Calculated properties

Crystal & Symmetry & Case & Method & Electron affinity [eV] \\
\hline
Ge$_2$Si$_3$ & C2/c, no. 15 & (001) slab, H-terminated 12.4 Å slab & hybrid DFT (HSE06) & 3.32 \\
MgCd4O5 & - & (001) film, about 9 Å thick & vdW-DF3-opt1 & 4.85 \\